{"formula": "monoclinic Ir2Ga", "sg": "P2/m, No. 10", "xc": "r2SCAN", "average volume per atom [Å3/atom]": 14.1}
{"formula": "tetragonal NaHf4Cu2Si4P2Se2Cl", "sg": "I4/mmm, No. 139", "xc": "r²SCAN+rVV10", "average volume per atom [Å3/atom]": 17.4}